Calculated properties

| Compound | System | Theory | Remark | Valence band maximum with respect to the top-surface vacuum level [eV] | Energy of the conduction band bottom with the top-side vacuum level set to zero [eV] |
|---|---|---|---|---|---|
| monolayer MoSe2 capped with two WSe2 layers in an overall AbA BaB AbA registry | stacking written from the bottom layer up, anion sites capitalized, lattice mismatch fully accommodated by strain | DFT-LDA | not checked against measurements | -5.130 | -4.142 |
| SnS-structured monolayer SnSe | ε_biaxial = -2%, optimised from a polar initial guess | DFT-LDA | not checked against measurements; it has no polar well | -4.061 | -3.523 |
| 3R-stacked bilayer MoS2 (AbA BcB) | anion sites in capitals, lowest plane first, at a biaxial strain of -1% | optB86b-vdW | not checked against measurements | -5.787 | -4.424 |
| 4-layer stack of BN in Ab Ca Ab Bc stacking | sites labeled bottom to top, uppercase for anions and lowercase for cations | optB86b-vdW | not checked against measurements | -5.769 | -1.527 |